Computed values

Ni3TlO6(010) slab [C2/m], 8.4 Å thick film | hybrid DFT (HSE06) | theoretical band gap: 1.4 eV